We ran r²SCAN on MgPb2Sn2Te5 (Imm2) and found that its theoretical band gap is 0.43 eV. We ran AM05 on InAl₂N₃ (I4̄m2) and found that its theoretical band gap is 1.88 eV. We ran HSE on MgAgCl₃ (P3̄1m) (+2.4% biaxial strain parallel to (112̄0), zero out-of-plane strain) and found that its theoretical band gap is 4.55 eV. We ran BEEF-vdW on Na4Cl3Br (Pm-3m) and found that its theoretical band gap is 4.98 eV.